{"formula": "rhombohedral Sr6CdSn(BO3)6", "sg": "R-3", "case": "at T = 600 K", "xc": "r2SCAN", "cubic anharmonicity of the forces at classical thermal amplitudes as a percentage of the harmonic term": 19, "percent of heat-carrying phonon scattering due to four-phonon processes": 16, "percentage of lattice thermal conductivity from wave-like tunnelling": 46}
{"formula": "rhombohedral InF3", "sg": "R-3c", "case": "at T = 300 K", "xc": "r2SCAN", "cubic anharmonicity of the forces at classical thermal amplitudes as a percentage of the harmonic term": 21, "percent of heat-carrying phonon scattering due to four-phonon processes": 16, "percentage of lattice thermal conductivity from wave-like tunnelling": 7}
{"formula": "Sr3SmRhO6", "sg": "R-3c", "case": "at 300 K", "xc": "r2SCAN", "cubic anharmonicity of the forces at classical thermal amplitudes as a percentage of the harmonic term": 15, "percent of heat-carrying phonon scattering due to four-phonon processes": 5, "percentage of lattice thermal conductivity from wave-like tunnelling": 9}
{"formula": "ThCr2Si2-type BaZn2P2", "case": "at T = 300 K", "xc": "r2SCAN", "cubic anharmonicity of the forces at classical thermal amplitudes as a percentage of the harmonic term": 23, "percent of heat-carrying phonon scattering due to four-phonon processes": 15, "percentage of lattice thermal conductivity from wave-like tunnelling": 4}